Calculated properties

## pristine AlAs(110), reaction As(CH3)3(g) → As(CH3)2* + CH3* (dissociative adsorption; As(CH3)2 goes to the As atom and CH3 to the Al atom) at two bonded surface atoms (bare Al and bare As), slab area 1.36 nm² per cell
r2SCAN+rVV10 results
outward dipole change Δμ per cell (TS − initial surface): 0.82 e Å
change in the cell's outward dipole with the products adsorbed, from the surface before the step: 0.23 e Å

## a-InGaZnO (In:Ga:Zn = 2:1:3), 13 O atoms (those within 4 Å of the defect) at interstitial H (charge -1; as H on metal; nearest metals Zn at 1.7 Å, Ga at 1.8 Å, In at 2.6 Å, Ga at 3.0 Å and Zn at 3.0 Å)
r2SCAN results
remark: not checked against measurements; a learned potential made the glass; usually not the lowest form at this charge; without the cell's charged background, about 0.2 eV higher per unit of positive charge
average O 1s XPS binding-energy shift (initial-state approximation, referenced to the same atoms without the defect): -0.12 eV

## clean rhenium (0001) surface, reaction WF6 → WF5* + F* (dissociative adsorption), periodic surface cell, 1.05 nm²
rev-vdW-DF2//r2SCAN+rVV10 results
remark: r2SCAN+rVV10 missed its lab check on barriers; a barrierless path may exist; a higher saddle may lie on the way; the saddle covers only a later part of the step
activation energy relative to the initial point of the path: 0.02 eV
ΔE‡ measured from the infinitely separated reactants: -0.63 eV
energetic span of the reaction path (largest rise from any state to a later one): 0.02 eV

## HfO2 [Pca21], La on Hf's site next to Ta on Hf's site, charge -1, spin 1/2, about C1 symmetry, nucleus: Hf with 7 O at 2.04 to 2.24 Å, 3.51 Å from the atom with the most spin
HSE06 results
remark: hardly checked against measurements for such a metal; the electron may be partly the host's own; the isotropic part lacks core polarization
¹⁷⁷Hf isotropic hyperfine parameter a_iso: 18.8 MHz
¹⁷⁷Hf dipolar HFC A_dip (A∥ = A_iso + 2A_dip): 0.72 MHz

## amorphous In-Ga-Zn oxide (In:Ga:Zn = 1:3:2), O atom (bonded to 2 Ga and 1 Zn at 1.81 to 1.94 Å), defect-free, quenched sample 8
r2SCAN with semicore states results
remark: such values missed their lab check; a learned potential made the glass
C_Q (e²qQ/h) of ¹⁷O: 5.67 MHz

## α-quartz SiO2 [P3221], Re on Si's site, charge 0, spin 1/2, about C2 symmetry, nucleus: O with 1 Si at 1.63 Å and 1 Re at 1.86 Å, 1.86 Å from the atom with the most spin, mean of 2 alike
HSE06 results
¹⁷O Fermi contact term: 0.60 MHz
anisotropic ¹⁷O hyperfine coupling constant b (A∥ = a + 2b): -8.97 MHz
quadrupolar coupling constant χ of oxygen-17: -3.83 MHz
η_EFG: 0.59
spin-up minus spin-down electron count in the atom's Voronoi cell: 0.053 electrons
atomic p spin population ρp (PAW sphere): 0.026 electrons

## gaseous Se(CF3)Cl, name: chloro(trifluoromethyl)selenium
binary-encounter-Bethe (BEB) theory on Hartree-Fock orbitals with an ωB97M-V threshold results
remark: this method missed its lab check
maximum total EI cross section: 10.3 Å²

## Si(111) whose top-layer Si atoms each carry one H, etch step (*Si)SiI3 + I(g) → *Si• + SiI4(g) (I• breaking the last Si-Si back bond; once the site has reacted with 2 HI), 1.15 nm^2 surface supercell
HSE06-D3(BJ)//r2SCAN+rVV10 results
remark: not checked against measurements; other bonds change too; without the halogen atom's spin-orbit coupling
overall reaction energy, separated reactants to separated products: -1.15 eV

## Ta4N5 [I4/m], F trapped at a vacancy of N, minimum-energy site among the crystallographically distinct N positions
PBEsol on rescaled r2SCAN geometries results
remark: not checked against measurements; includes the vacancy's move to another kind of site
log₁₀ cv for 50% F trapping at 100 °C (cv in vacancies per host atom): -44.1
log₁₀ cv for 50% F trapping at 400 °C (cv in vacancies per host atom): -24.4
log₁₀ cv for 50% F trapping at 800 °C (cv in vacancies per host atom): -15.2

## MoO2Br2 adsorbed on (112)-oriented, Si-terminated tetragonal MoSi2 after prior adsorption of 5.6 I atoms/nm², cell cross-section 1.24 nm^2
rev-vdW-DF2 results
remark: the surface itself rearranges; the layer rearranges into a higher form than its reference, and a lower one may exist; the search may have missed a lower arrangement of the layer
shortest interfacial Mo–Si bond, adsorbate Mo to surface Si: 2.50 angstrom
minimum Mo-Mo bond length between adsorbate and surface: 2.96 angstrom
shortest interfacial Br–Si bond, adsorbate Br to surface Si: 2.49 angstrom
shortest interfacial O–Si bond, adsorbate O to surface Si: 1.72 angstrom
shortest interfacial O–Mo bond, adsorbate O to surface Mo: 2.17 angstrom
longest intra-adsorbate Mo-Br bond length: 2.79 angstrom

## CuAu-I ordered InGaAs2 [P-4m2], As-on-Ga antisite defect, M_tot = 1 μ_B at q = +1, M_tot = 0 μ_B at q = 0
r2SCAN results
remark: one charge would lose its carrier to a band
ΔQ in the one-dimensional configuration coordinate diagram (+1/0): 2.06 amu^½ Å
maximum atomic displacement between charge states +1 and 0: 0.09 angstrom

## initially bare cubic TaN(100), then modified (N replaced by 3 Cl: 2.6 per nm²), recoil ejection of Cl from the surface, single trajectory, topmost Cl bonded to 1 surface Ta atom and given 4.493 eV of kinetic energy along the outward normal, 0.77 nm² supercell, T = 0 K
r2SCAN molecular dynamics results
upward displacement of the Cl atom at 10.61 fs: 0.50 angstrom
upward displacement of the Cl atom at 23.95 fs: 1.03 angstrom
upward displacement of the Cl atom at 40.26 fs: 1.55 angstrom
upward displacement of the Cl atom at 59.91 fs: 2.05 angstrom
upward displacement of the Cl atom at 82.36 fs: 2.55 angstrom

## amorphous In-Zn oxide (In:Zn = 2:1), In atom (bonded to 6 O; to 5 O without the defect; 3.50 Å from the defect) at an O vacancy holding two H (charge +2; as one H on metal and a hydroxyl; the missing O was bonded to 4 In; nearest metals In at 1.9 Å, In at 2.0 Å, In at 2.4 Å, In at 2.6 Å and In at 3.3 Å)
r2SCAN results
remark: not checked against measurements; a learned potential made the glass; includes a lasting rearrangement of the glass; without the cell's charged background, about 0.2 eV higher per unit of positive charge; with the core hole its sign may differ
In 1s BE shift (initial state only) vs. mean In BE of the defect-free film: 0.28 eV
initial-state contribution to the In 1s binding energy shift, referenced to the same atom with no defect present: 0.07 eV

## sapphire (Al2O3), Mg substituting for Al neighboring C substituting for Al, ground-state structure at each charge state q
HSE06 results
remark: the supercell may bias an open shell's anisotropy; not checked against measurements
algebraically smallest eigenvalue of Pij, the elastic dipole tensor, in the -1 charge state with EF at the valence-band edge (positive if the crystal expands): 3.1 eV
elastic dipole tensor, middle principal component, q = -1, EF at VBM, positive if the defect expands the lattice: 5.7 eV
highest elastic dipole principal value for the defect with charge -1, Fermi level at the top of the valence band (expansion positive): 9.6 eV

## bare (111) surface of cubic bixbyite In2O3, N atom (bonded to 2 C and Hf, and to In of the surface; one of 2 alike) of intact adsorbed Hf(NEtMe)4, θ = 0.56 nm⁻²
PBEsol ΔSCF on r2SCAN+rVV10 geometries results
remark: not checked against measurements
N 1s binding energy shift vs. N bound to 2 C and Hf in gaseous TEMAH: 0.70 eV

## Cu [Fm-3m], step along [1-10] on the (110) surface, unreconstructed, one layer high, from the vicinal (5 5 -1) surface with terraces 8.9 Å wide
LDA on rescaled PBEsol geometries results
remark: the same calculation in r2SCAN+rVV10 missed its lab check
step energy per repeat unit along the edge: 9 meV

## initially bare (110)-oriented rutile TiO2 after a surface uptake of 5.2 × 10¹⁴ HBr/cm², reaction HBr(g) → HBr(surface, split or whole), 1.15 nm^2 surface supercell
rev-vdW-DF2//r2SCAN+rVV10 results
remark: not checked against measurements; a rebuilt layer, which a real surface needn't reach; sensitive to the slab's thickness
mean reaction energy between zero coverage and this coverage: -0.97 eV
mean energy of reaction for raising the coverage from 3.5 per nm² to this value: -0.56 eV

## a shorted capacitor of wurtzite Al0.86Sc0.14N (0001) between Ni(111) electrodes, 8 cation planes thick, ordered alloy with zigzag chains of the rarer cation, fcc Ni strained to fit the film, abrupt single-domain model
RPBE on r2SCAN+rVV10 geometries results
remark: not checked against measurements
electric field across the film thickness (negative when opposing the polarisation): 1.5 MV/cm

## Si dangling bond with three O back-bonds and added CH3 near the SiO2 interface on the polar faces of 4H-SiC, 4.6 Å into a-SiO2 from interface 1, SiO2/4H-SiC(0001) (Si face)
HSE06 results
remark: one site in one model
M_tot (spin) for charge state 0: 0.00 Bohr magnetons

## HfZrO4 [Cmmm], interstitial Li
r2SCAN with HSE06 band edges + a polaron self-interaction correction results
remark: the carriers may be the host's own; a lower state may be missing; the host's gap may be too narrow; the carriers probably lie mostly on the host's atoms
transition level ε(+1/0) measured from the VBM: 4.76 eV
transition level ε(+1/0) measured down from the CBM: 0.54 eV

## In-Zn-O in the amorphous phase (In:Zn at. ratio 1:2), In atom (neighbours O at 2.08, 2.10, 2.11 and 2.16 Å; H at 1.83 Å; nearest metal Zn at 2.85 Å; 1.83 Å from the defect) at interstitial H (charge -1; as H on metal; nearest metals In at 1.8 Å, Zn at 1.9 Å, Zn at 2.1 Å, In at 2.9 Å and In at 2.9 Å)
HSE06 on r2SCAN geometries results
remark: such values missed their lab check, which had only other elements; a learned potential made the glass; usually not the lowest form at this charge
¹¹⁵In C_Q: 251 MHz
quadrupolar asymmetry: 0.29

## H interstitial in amorphous In-Ga-Zn-O (In:Ga:Zn = 3:1:2), structure 7, 168 atoms per cell, EF = EC, μ = ½E(H2)
r2SCAN results
remark: a learned potential made the glass; the activation energy is too high, to judge by measurements
sum of the lowest formation energy and the long-range migration barrier, charge +1: -0.12 eV

## Ga-Zn-O in the amorphous phase (Ga:Zn at. ratio 2:1), O atom (bonded to 2 Ga and 1 Zn; 3.18 Å from the defect) at an O vacancy (charge 0; the missing O was bonded to 2 Ga and 1 Zn; nearest metals Ga at 1.5 Å, Ga at 1.7 Å, Zn at 2.6 Å, Zn at 3.2 Å and Ga at 3.6 Å)
r2SCAN results
remark: such values missed their lab check; a learned potential made the glass; the sign means little, as η is near 1
C_Q (e²qQ/h) of ¹⁷O: 4.84 MHz
quadrupolar asymmetry: 0.97

## slab of Ge(110) whose top-layer atoms are each capped with one H, etch step (*Ge)(*GeH)2GeH + Br(g) → (*Ge)(*GeH)2Ge• + HBr(g) (Br• taking H), supercell cross-section 1.36 nm²
r2SCAN+rVV10 results
remark: other bonds change too; the etchant has already bound at the start; the saddle may be that of another motion; so low a frequency is only rough
TS imaginary frequency (lower bound): 18 1/cm